formula & case & theory & remark & Ru 3d5/2 binding energy shift relative to the substrate peak [eV] \\
\hline
clean RuAl(110) surface & surface Ru atom (bonded to 6 Al and 4 Ru, and to S of the adsorbate; 0.1 Å above the adsorbate-free surface's top heavy atom; one of 2 alike) beside adsorbed atomic S, coverage 1.00 per nm² & RPBE ΔSCF on r2SCAN+rVV10 geometries & its lab check passed, but had no case like this & 0.29 \\